RPBE//rev-vdW-DF2 run on Ru(CO)4 adsorbed on the Ru(0001) surface precovered with 7.9 × 10^14 CO/cm², cell cross-section 1.02 nm^2 (remark: the same calculation in rev-vdW-DF2 missed its lab check on clean surfaces; a ligand is bound by another atom than usual) finished: chemisorption or physisorption energy (negative if bound) = -0.32 eV